crystal & symmetry & functional & volume [Å³ per atom] \\
\hline
PdSnY$_2$ & No. 11 & r2SCAN+rVV10 & 25 \\
orthorhombic Al7Fe5Dy & Imm2 & DFT-r2SCAN & 14 \\
KN$_2$V & No. 227 & DFT-r2SCAN & 17 \\
N$_2$PbTh$_2$ & No. 139 & DFT-r2SCAN & 24 \\